Computed values

LuBiAl₂O₆ (space group P4/mmm, #123) by r2SCAN (remark: doubtful) → mh* (harmonic average over directions) 1.020 m0
copper(I) selenide (Cu₂Se) (space group Pn-3m, #224), P = 4.5 GPa by r2SCAN (remark: doubtful) → mh* (harmonic average over directions) 0.636 m0; vs measured: Cu2Se (phase not stated) at ambient pressure: hole mass = 0.5 m_e (300 K)
LaBiFe₂O₆ (space group R3, #146), (11-20) biaxial strain, ε = -4.5% by PBE (remark: doubtful) → mh* (harmonic average over directions) 1.629 m0
TaNbV2O10 (space group Pm), +2% uniaxial strain along [010], other dimensions held by PBE → mh* (harmonic average over directions) 2.534 m0, energy relative to the unstrained structure 4.091 meV atom⁻¹, uniaxial stress (+ tensile, − compressive) 5.237 GPa
scandium thiophosphate (ScPS₄) (space group I-4, #82) by LDA → mh* (harmonic average over directions) 0.805 m0
SnSi4C5 (space group I-4m2), +3% biaxial strain in the (100) plane by LDA (remark: doubtful) → mh* (harmonic average over directions) 0.547 m0
SnSi3O8 (space group Pmmm), -2% biaxial strain in the (001) plane by PBEsol → mh* (harmonic average over directions) 1.348 m0, energy relative to the unstrained structure 18.87 meV atom⁻¹, avg. in-plane stress (+ = tension) -17.00 GPa
Sc₂GaAlN₄ (space group P3m1, #156) by PBEsol → mh* (harmonic average over directions) 3.184 m0
rock-salt RbBr (space group Fm-3m), at 4 GPa by PW91+SOC → mh* (harmonic average over directions) 1.060 m0
ordered Mg₀.₇₅Zn₀.₂₅O (space group Pmmm, #47) by PBE → mh* (harmonic average over directions) 1.532 m0
SnPb₂SeTe₂ (space group P3m1, #156) by r2SCAN+rVV10 (remark: doubtful) → mh* (harmonic average over directions) 0.093 m0
In3AlO6 (space group R3) by mBJ (remark: doubtful) → mh* (harmonic average over directions) 3.106 m0